Computed values

r2SCAN meta-GGA run on LaAlO3 (space group Imma) finished: percent change of axes for 1 percent of volume (a) = 0.33, percent change of axes for 1 percent of volume (b) = 0.33, percent change of axes for 1 percent of volume (c) = 0.34